Crystal  Symmetry  Case  Theory  Result
KLaPdO$_3$  C2/m  -  DFT (r2SCAN)  averaged K self-IFC 44 N/m; averaged La self-IFC 186 N/m; averaged Pd self-IFC 311 N/m; averaged O self-IFC 143 N/m
NaAuSe$_2$  P2$_1$/c  CB electrons  HSE06 + spin-orbit coupling  S (600 K, doping 1e+18 cm⁻³) -713 μV/K; S (600 K, doping 1e+19 cm⁻³) -515 μV/K; S (600 K, doping 1e+20 cm⁻³) -318 μV/K; S (600 K, doping 1e+21 cm⁻³) -130 μV/K